Simulation summary

Crystal & Symmetry & Theory & Result \\
\hline
I & Immm & r2SCAN+rVV10 & formation enthalpy 0.09 eV per atom \\
RuBaPoO$_6$ & P312 & r²SCAN & ab-plane effective electron mass 3.5 mₑ \\
In$_2$ZnSc & Ama2 & r²SCAN & spectral reflectance R(λ) at 450 nm 55 %; spectral reflectance R(λ) at 550 nm 66 %; spectral reflectance R(λ) at 633 nm 66 %; spectral reflectance R(λ) at 650 nm 66 % \\
BaCu3Si2 & C2/m & r²SCAN & average volume of barium atoms by Bader partitioning 25.7 Å³; average volume of copper atoms by Bader partitioning 14.1 Å³; average volume of silicon atoms by Bader partitioning 19.4 Å³ \\
Cu$_2$Ba$_2$Te$_4$O$_{11}$Br$_2$ & P$\bar{1}$ & r2SCAN shifted to the HSE06 gap & static index of refraction (electronic only) 2.01; ε$_∞$ 4.02; real part of the complex refractive index at 589 nm 2.07; birefringence in the long-wavelength limit 0.178; birefringence at 589 nm 0.221; Abbe coefficient 20 \\
V$_2$Cr$_3$NaSe$_8$ & C2/m & r2SCAN shifted to the HSE06 gap & static index of refraction (electronic only) 3.58; ε$_∞$ 12.8; real part of the complex refractive index at 589 nm 3.40; birefringence in the long-wavelength limit 0.167; birefringence at 589 nm 0.654; energy at which direct absorption first reaches 1 per micrometre 0.68 eV \\
CsBiF6 & R-3 & r²SCAN & ab-plane effective electron mass 1.3 mₑ; electron effective mass m$_e$* along the c direction 1.7 mₑ \\
SnCo$_2$LaN & Cmcm & r²SCAN & average partial charge on lanthanum by Bader partitioning 1.64 e; average partial charge on cobalt by Bader partitioning 0.00 e; average partial charge on tin by Bader partitioning -0.23 e; average partial charge on nitrogen by Bader partitioning -1.42 e \\